[rev-vdW-DF2] the reaction MoO2F2* → MoO2F* + F* on Mo(110) precovered with 7.1 CH3 per nm², 1.12 nm² cell (remark: the barrier may be too high, as the path starts above the reactants' lowest state; the saddle has no imaginary mode on a rigid slab): Mo-F distance in the transition state (breaking bond) = 3.04 Å, net Bader charge on the adsorbate in the transition state = -2.35 e, zero-point correction to the forward barrier = -0.03 eV
[rev-vdW-DF2] surface reaction MoF6* → MoF5* + F* on silicon-terminated Mo3Si(110) precovered with 5.9 CH3/nm², surface cell area 1.35 nm² (remark: the layer rearranges into a higher form than its reference, and a lower one may exist; DFT didn't follow the whole path): Mo-F distance in the transition state (breaking bond) = 3.67 Å, magnitude of the transition state's imaginary frequency (rigid slab) = 55 cm-1, net Bader charge on the adsorbate in the transition state = -1.86 e, zero-point correction to the forward barrier = 0.02 eV